Calculated properties

We ran TASK on r2SCAN geometries on Re-doped ZnO (P63mc, 2.78% of Zn sites substituted, 1.2×10²¹ cm⁻³) (dopants neutral and periodically arranged, cell fixed at undoped r2SCAN, Wyckoff site symmetry 1, no SOC) (remark: not checked against measurements; another form is close in energy, and other methods may prefer it) and found that its magnetic moment per dopant atom is 3 Bohr magnetons, its Re magnetic moment is 2.51 Bohr magnetons and its mag. moment on the atoms bonded to Re is 0.18 Bohr magnetons.
When the reaction Sn(dmae)* + 3 F* → Sn vacancy + SnF3(dmae)(g) (dmae = 2-dimethylaminoethoxide) at a top Sn atom (originally bonded to 6 F) on SnF₄(001) facet (1.65 nm² supercell) is calculated with RPBE//r2SCAN+rVV10 (remark: not checked against measurements), the E_des(etch product) is 1.51 eV.
We ran rev-vdW-DF2 on the reaction Ru(tmm)(CO)3* → Ru(tmm)(CO)2* + CO* on Al-terminated RuAl(100) precovered with 14.9 Al per nm² (1.61 nm² cell, tmm: trimethylenemethane) (remark: the saddle has no imaginary mode on a rigid slab; the surface itself rearranges; the layer is metastable) and found that its transition-state Ru–C bond length for the bond being broken is 3.15 Å, its net Bader charge on the adsorbate in the activated complex is -7.47 e and its ZPE correction to the forward barrier is -0.03 eV.
We ran PBEsol on HSE06 geometries on the Al-F pair (Al_Ge–F_O) in α-quartz GeO₂ (charge +1, spin 1/2, about C1 symmetry, nucleus: Ge with 4 O at 1.73 to 1.75 Å, 4.03 Å from the atom with the most spin) (remark: HSE06, which gave the structure, may spread the hole too far) and found that its CQ(⁷³Ge) is 9.71 MHz and its net spin within the atom's Voronoi cell is -0.001 electrons.
We ran r2SCAN on r2SCAN+rVV10 geometries on a Cl atom (bonded to Cl, and to O and Hf of the surface) of intact adsorbed Cl2 on pristine (001) facet of m-HfO₂ (surface coverage 0.95 nm⁻²) (remark: the surface is metastable, as it has a lower form; partly dissociated, with a bond stretched by over 18%; at best metastable, as a reacted form is lower; a bond of the surface opens; less sure, as electrons probably drifted into a level that the hole pulls down) and found that its Bader charge of Cl with the core hole (hole charge included) is 0.36 e and its core-hole-induced increase in the adsorbate's Bader electron count (overestimates CT) is 0.47.
We ran rev-vdW-DF2 on the reaction Co(EtCp)2* → Co(cyclo[C(CHCH3)CHCHCHCH])(EtCp)* + H* on Si-terminated CoSi2(111) precovered with 5.4 Cl per nm² (1.49 nm² cell) and found that its transition-state C–H bond length for the bond being broken is 1.92 Å, its transition-state imaginary-mode wavenumber with immobile slab atoms, sign dropped is 160 cm⁻¹, its net Bader charge on the adsorbate in the activated complex is 0.30 e and its ZPE correction to the forward barrier is -0.23 eV.
When CHCHC(ads) → CHC(ads) + CH(ads) on Ni₂Al₃(101̄1) with Al termination is calculated with harmonic transition-state theory on RPBE//rev-vdW-DF2 (remark: a much lower path may exist), the log10 kf(200 °C) in s⁻¹ is -3.5, the log10 kf(300 °C) in s⁻¹ is -0.6, the log10 kf(400 °C) in s⁻¹ is 1.4 and the log10 of the reverse rate constant in s⁻¹ at 300 °C, per site at unit coverages is -3.1.
When the C-Li pair (C_O–Liᵢ) in α-quartz SiO₂ (μ_tot(q = 0) = 1 μB, μ_tot(q = -1) = 0 μB) is calculated with DD-r2SCAN (remark: such values missed their lab check), the Franck–Condon energy EFC in final charge state 0, from the ground-state geometry of initial charge state -1 is 1.27 eV, the HR factor, q = 0, starting at the q = -1 geometry is 25, the ħω_eff, charge state q = 0, along the 0/-1 configuration coordinate is 43 meV, the Franck–Condon energy EFC in final charge state -1, from the ground-state geometry of initial charge state 0 is 1.29 eV, the HR factor, q = -1, starting at the q = 0 geometry is 23 and the ħω_eff, charge state q = -1, along the 0/-1 configuration coordinate is 46 meV.
We ran DFT (PBEsol) on a Zn adatom on W(211) and found that its minimum adatom–W distance in the ground-state adsorption geometry is 2.58 Å, its Δz from the clean surface's topmost atom, at the most stable binding site is 1.25 Å, its atoms-in-molecules (AIM) charge at the lowest-energy site is -0.08 e and its adatom local spin magnetic moment, magnitude, by Hirshfeld analysis at the energetically most favorable site is 0.00 Bohr magnetons.
When the reaction Cu(dmap)2* → Cu(dmap)* + dmap* on Al/Cu-terminated η2-CuAl(001) (axes b < c < a) (dmap: 1-dimethylamino-2-propoxide) is calculated with RPBE//rev-vdW-DF2 (remark: the saddle has no imaginary mode on a rigid slab; it probably has a faster way to split), the barrier height from the adsorbed reactant to the transition state is 0.03 eV and the transition-state level on the energy profile, with the gas-phase reactant as zero is -2.69 eV.
When Na replacing Al in wurtzite AlN (charge 0, spin 1, about Cs symmetry, nucleus: Al with 4 N at 1.87 to 1.88 Å, 1.88 Å from the atom with the most spin, mean of 2 alike) is calculated with r2SCAN on HSE06 geometries (remark: the isotropic part lacks core polarization), the isotropic ²⁷Al HFCC is -14.1 MHz and the b(²⁷Al) = (A∥ − A_iso)/2 is 0.37 MHz.
When the NiCl₂/H₂ thermal ALD process for Ni on Ni(111) (doses: 10 Pa for 2 s then 100 Pa for 10 s, with 5 s purges) is calculated with a mean-field microkinetic model on rev-vdW-DF2 (worse than guessing on published processes) (remark: this model missed its lab check; growth may be false or begin too cold, as the functionals may put it too far downhill; self-limited growth), the net areal density of Ni atoms added per cycle at 300 °C is 3.5 atoms/nm².
When the etch step (*Si)Ge(OH)3 + H2O(g) → *SiH + Ge(OH)4(g) (H2O breaking the last Ge-Si back bond; once the site has reacted with 2 H2O) on H-terminated Si₀.₅Ge₀.₅(100)-(2×1) with one H per dimer atom (initial d(Ge-O) = 1.78, 1.79, 1.80 Å and d(Ge-Si) = 2.39 Å at the reacting Ge, 2.39 Å bond broken, cell area 1.22 nm²) is calculated with rev-vdW-DF2//r2SCAN+rVV10 (remark: r2SCAN+rVV10 missed its lab check on barriers; a lower path may exist; may include the relief of strain in an etched pit; one random arrangement of the alloy), the reverse activation energy relative to the adsorbed products is 1.81 eV.
When the As-As pair (As_Ga–As_Ga) in cubic GaAs (charge +2, atom: As with 4 As at 2.47 to 2.51 Å, part of the defect) is calculated with HSE06 ΔSCF on r2SCAN geometries (remark: such values missed their lab check; one k-point can split like atoms by about 0.3 eV; less sure, as charge may have moved towards the hole), the binding-energy shift of the As 3d photoemission peak from its position in the defect-free material is 1.65 eV.
When an extra Ag atom in amorphous Ir45Ta55 (relaxed from the largest voids, mean over sites) is calculated with DFT (r2SCAN) (remark: a learned potential made the glass), the electrons lost by Ag at the lowest-barrier hop's transition state (Bader analysis) is -0.50 e, the atomic volume of Ag from Bader analysis, saddle point of the easiest hop is 16.9 Å³, the magnetic moment on Ag at the transition state for the lowest-energy-barrier hop is 0 Bohr magnetons and the NN distance of Ag (saddle point, lowest-barrier hop) is 2.56 Å.
When the Cl-La pair (Cl_O–La_Al) in sapphire (Al₂O₃) (charge 0, spin 1/2, about C1 symmetry, nucleus: Al with 6 O at 1.85 to 2.11 Å, 2.95 Å from the atom with the most spin) is calculated with DD-PBE0 on HSE06 geometries (remark: this charge is never the stable one), the ²⁷Al nuclear quadrupole coupling constant (NQCC) is 8.30 MHz and the net spin within the atom's Voronoi cell is 0.205 electrons.
When a Ga dangling bond (backed by three N) with Ge in place of the Ga (charge 0; 0.6 Å into the GaN from the interface at the Ga face (0001) of GaN; nearest its centre are Ge at 0.0 Å, N at 2.0 Å and N at 2.0 Å) in a stack of Al2SiO5 on GaN(0001) is calculated with PBEsol on HSE06 geometries (remark: atoms' shifts narrowly missed their lab check; one small model of the interface), the initial-state contribution to the defect-induced N 1s binding-energy shift ΔEB, averaged over 2 atoms at a distance of 2.0 Å from the defect center is 0.12 eV, the defect-induced N 1s BE shift in the initial-state approximation (one atom, 2.1 Å from the defect center) is -0.05 eV, the defect-induced O 1s BE shift in the initial-state approximation (one atom, 3.0 Å from the defect center) is 0.07 eV, the initial-state contribution to the defect-induced Ga 2p binding-energy shift ΔEB, averaged over 5 atoms at a distance of 3.2 Å from the defect center is 0.05 eV, the defect-induced Ga 2p BE shift in the initial-state approximation (one atom, 3.3 Å from the defect center) is 0.02 eV and the initial-state Ga 2p BE shift due to the defect for the atom with the lower of 2 distinct values 3.4 Å from its center is -0.06 eV.
When the dissociation step *CH₂CHCH → *CH₂CH + *CH on the (100) facet of TiN terminated by both N and Ti is calculated with rev-vdW-DF2 (remark: this method missed its lab check), the barrier height from the adsorbed reactant to the transition state is 1.62 eV.
We ran PBEsol on r2SCAN geometries on solute Si atoms in OsAl in Pm3̄m, #221 (rich limits from the elemental reference phases or the onset of spontaneous vacancy formation, neglecting secondary compound phases) (remark: the same calculation in r2SCAN missed its lab check; this route is in doubt) and found that its Os-rich equilibrium activation enthalpy of diffusion via V_Os, with its most stable site as the zero of energy is 4.75 eV, its equilibrium activation energy Q for diffusion via Al vacancies in the Os-rich limit, measured from its lowest-energy site is 6.03 eV, its equilibrium activation energy Q for diffusion via Os vacancies in the Al-rich limit, measured from its lowest-energy site is 2.64 eV and its Al-rich equilibrium activation enthalpy of diffusion via V_Al, with its most stable site as the zero of energy is 6.74 eV.
We ran HSE06 on r2SCAN+rVV10 geometries on polar o-HfO₂ with 6.25% of the cations replaced by Er and 1.56% of the O sites left vacant as compensation ((001) film, 0% biaxial strain, Hf₃₀Er₂O₆₃ SQS cell, homogeneous polarization switching via Pbcm with O crossing the cation planes) (remark: not checked against measurements) and found that its transition-state energy for polarization switching, relative to the initial polar state is 194.6 meV per formula unit.
When an O vacancy near the interface of SiO2 on Si0.75Ge0.25(001) strained to Si (5.7 Å into the amorphous SiO2 from interface 1, total charge 0, reaction: Si-Si + HCl → Si-Cl + H-Si) is calculated with HISS (remark: one path at one site in one model; an end point may not be fully relaxed; may include a change elsewhere in the stack; more than one step, with one saddle converged; not checked against measurements), the energy of the transition state with respect to the neutral site plus free HCl is 1.68 eV.
We ran binary-encounter-Bethe (BEB) theory on G0W0 levels//ωB97X-D3(BJ) on gaseous CoCl2Br (name: bromodichlorocobalt) (remark: not checked against measurements) and found that its total electron-impact ionization cross section at the peak is 13.5 Å² and its position of the maximum in the electron ionisation cross-section is 74 eV.
We ran hybrid DFT (HSE06) on the F-N pair (F_O–N_O) in monoclinic ZrO₂ in P2₁/c, #14 (charge -1, spin 1/2, on the O site with 4 Zr at a mean 2.21 Å and the O site with 3 Zr at a mean 2.09 Å, about C1 symmetry, nucleus: Zr with 7 O at 2.05 to 2.30 Å, 3.3 Å from the atom with the most spin) and found that its net spin within the atom's Voronoi cell is 0.064 electrons, its atomic s spin population ρs (PAW sphere) is 0.005 electrons and its d contribution to the site's PAW-sphere spin magnetisation is 0.044 electrons.
When a Ga atom (bonded to 4 O; 3.16 Å from the defect) at interstitial H (charge +1; as a hydroxyl; nearest metals Ga at 2.5 Å, In at 2.6 Å, Ga at 2.7 Å, In at 2.9 Å and Ga at 2.9 Å) in amorphous In-Ga-Zn oxide (In:Ga:Zn = 2:3:1) is calculated with DFT (r2SCAN) (remark: such values missed their lab check; a learned potential made the glass), the C_Q(⁷¹Ga) is 20.0 MHz and the asymmetry ηQ of the quadrupole coupling tensor is 0.50.
We ran HSE06 on r2SCAN geometries on one extra Sr atom in phosphosilicate glass whose P:Si atomic ratio is 1:8 (EF halfway between the valence and conduction band edges) (remark: not checked against measurements; the glass is a bond-switching model) and found that its most stable charge state is 2 e.
When the aqueous conversion of [Zr(C3H4O3)(H2O)6]²⁺ (square antiprismatic, singlet, ligand bound by 1 alcohol O and 1 carboxyl O) to [Zr(C3H5O3)(OH)(H2O)5]²⁺ (dodecahedral, singlet, ligand bound by 1 alcohol OH and 1 carboxyl O, protonated at coordinated alcohol O) (balanced by liquid water; ligand, in any protonation state: L-lactate) is calculated with ωB97M-V/SMD//B3LYP-D4 with 12 explicit outer waters and a learned potential's vibrations (remark: not checked against measurements; unsure by about 10 kJ/mol), the standard Gibbs energy change (ΔG°, 25 °C) is 3.0 kJ/mol.
We ran r2SCAN+rVV10 on polar o-Hf₀.₅Zr₀.₅O₂ with 12.5% of the cations replaced by Sc and 3.12% of the O sites left vacant as compensation ((001) film, +2% biaxial strain, Hf₁₄Zr₁₄Sc₄O₆₂ SQS cell, homogeneous polarization switching via Pbcm with O crossing the cation planes) (remark: not checked against measurements) and found that its transition-state energy for polarization switching, relative to the initial polar state is 179.6 meV per formula unit, its energy difference between the reversed and initial states at fixed dopant positions is 12.4 meV per formula unit and its Psp (half the switching charge along c) is 75.0 μC/cm².
When an S atom (bonded to H and C, and to Ti of the surface; donating an H bond to O) of intact adsorbed EtSH on chlorinated rutile TiO2(110), with 2.6 terminal Cl and 2.6 bridging Cl per nm² (surface coverage 0.87 nm⁻²) is calculated with r2SCAN ΔSCF on r2SCAN+rVV10 geometries (remark: its lab check passed, but had no case like this), the S 2p3/2 BE (vs. E_vac of the adsorbate-free surface, one-point calibration to experiment) is 169.38 eV.
We ran ωB97M-V/SMD//B3LYP-D4 with 12 explicit outer waters on the aqueous equilibrium [TeO(C6H4O2)(OH)3]⁻ ⇌ [TeO2(C6H4O2)(OH)2]²⁻ + H⁺ (ligand, in any protonation state: catecholate) (remark: this method missed its lab check; the method's mean absolute error on like measurements is 1.6 log units) and found that its acid ionization constant (pK_a) at 25 °C is 9.7 and its standard Gibbs free energy of reaction at 25 °C is 55.1 kJ/mol.
When an In atom (bonded to 6 O; 3.78 Å from the defect) at interstitial H (charge -1; as a hydroxyl; nearest metals In at 2.7 Å, In at 2.8 Å, In at 2.8 Å, In at 3.0 Å and In at 3.0 Å) in amorphous In-Ga-Zn oxide (In:Ga:Zn = 10:1:1) is calculated with HSE06 on r2SCAN geometries (remark: such values missed their lab check, which had only other elements; a learned potential made the glass; metals trap two of the electrons, and in HSE06 such forms are almost never as stable as charge +1; includes a lasting rearrangement of the glass), the quadrupole coupling constant C_Q of ¹¹⁵In is 375 MHz.
We ran r2SCAN molecular dynamics on the recoil ejection of ZnCl from the surface of initially bare wurtzite ZnO(10-10), then modified (O replaced by 2 Cl: 4.5 per nm²) (kick along the outward normal to the group ZnCl as a whole with ligands that it shared with its neighbours, which has 1 Zn-O, 2 Zn-Cl and 1 Cl-Zn bonds to the surface and whose Zn lies 1.23 Å below the highest atom, 1.34 nm² cell at 0 K) (remark: not checked against measurements; may be off, as the trajectory didn't conserve energy well) and found that its outward E_kin of Zn₂Cl₄ after escape (estimate for 9.182 eV recoil) is 0.08 eV.
When the B-F pair (B_Mg–F_O) in rock-salt MgO (charge +2, Cs symmetry, local vibrational mode: the highest of 4) is calculated with PBEsol at r2SCAN's lattice (remark: its lab check passed, but had no case like this), the harmonic wavenumber is 1156 cm⁻¹.